Compound & Space group & System & Functional & Remark & Conduction-band effective mass [m0] \\
\hline
orthorhombic Ca1 Hf3 O9 Pb2 & Cmmm, orthorhombic & at 4.5 GPa & r2SCAN & - & 0.58 \\
monoclinic ordered Ga₀.₃₇₅Al₀.₆₂₅P₀.₁₂₅As₀.₈₇₅ & Pm, monoclinic & +1.6% uniaxial strain along [001], other dimensions held & r2SCAN & doubtful & 0.15 \\
tetragonal Br1 Ca2 Ga1 O3 & P4/nmm, tetragonal & at 9 GPa & PBEsol & - & 0.60 \\
orthorhombic N2 O1 & Pnma, orthorhombic & at 6 GPa & rev-vdW-DF2 & doubtful & 1.92 \\
rhombohedral Cs2 Cu1 K1 Rb2 Sb2 & R3̄m, rhombohedral & +1% biaxial strain in the (10-10) plane & r2SCAN & - & 0.22 \\
trigonal Bi1 Br6 Cd1 Cs1 & P312, trigonal & - & WC & doubtful: it relaxed to a cell whose proportions differ from the given one's by over 8% & 0.81 \\
monoclinic Ge2 Nb2 O7 & C2/m, monoclinic & - & r2SCAN & doubtful & 0.97 \\
orthorhombic C₄H₁₆Cl₆N₂Pt & Immm, orthorhombic & -2.4% uniaxial strain along [100] & mBEEF & doubtful & 1.59 \\
tetragonal O1 S2 Y2 & P4/nmm, tetragonal & on the lattice of Bi2OS2 & r2SCAN & - & 0.41 \\
orthorhombic In2 Mg1 O4 & Cmce, orthorhombic & - & LAK & - & 0.24 \\
alpha-AgGaO₂ & R3̄m, rhombohedral & - & GLLB-SC & - & 0.35 \\
tetragonal B1 In1 Na2 O4 & I4̄, tetragonal & - & r2SCAN & - & 0.43 \\
Pb2Mg3S4Se & R3m & - & LDA & - & 0.77 \\
monoclinic Mg1 Pb3 S4 & C2/m, monoclinic & -1% biaxial strain in the (001) plane & LDA & - & 0.24 \\
rhombohedral BiAlO₃ & R3c, rhombohedral & - & PBEsol & - & 0.40 \\
Y4GaScN6 & C2/m & - & mBEEF & - & 0.32 \\
Mg4SSe2Te & C222 & +0.8% uniaxial strain along [001] & PBEsol & - & 0.20 \\
tetragonal Au1 Li1 O4 Sr2 & P4/mmm, tetragonal & +2% biaxial strain in the (001) plane & WC & - & 0.97 \\
C4H4FN3O & P21/c & at 6 GPa & r²SCAN+D3(BJ) & - & 2.72 \\
cubic O4 Si1 Ti1 & F4̄3m, cubic & - & TASK & - & 3.97 \\
monoclinic As4 S3 Se2 & C2/c, monoclinic & -3.6% uniaxial strain along [100], other dimensions held & rev-vdW-DF2 & - & 0.53 \\
KInI3 & R-3 & - & LDA & - & 0.36 \\
C8H4N2Se2 & P21/c & - & r²SCAN+D3(BJ) & doubtful & 3.99 \\
monoclinic Ge1 S4 Sn2 Zn1 & Pm, monoclinic & - & rVV10 & - & 0.45 \\